Calculated properties

Crystal	Symmetry	Functional	Enthalpy of mixing ΔH_mix from the Cm end members Li2CdSiSe3Te and Li2CdSiS3Te [meV per atom]
Li2CdSiSeS2Te	P1	MACE-MPA-0 (machine-learned potential)	-2.161